According to PBEsol, randomly placed Zr atoms on Al sites in RuAl (Pm-3m) (6.1 per 100 lattice sites, or 12% of the Al sites) has a typical Zr–Zr NN distance of 3.88 Å, a typical shortest Zr–Al distance for each Zr atom of 2.98 Å, a typical shortest Zr–Ru distance for each Zr atom of 2.63 Å, a typical Al–Al NN distance of 2.96 Å, a typical shortest Al–Ru distance for each Al atom of 2.57 Å and a typical Ru–Ru NN distance of 2.93 Å.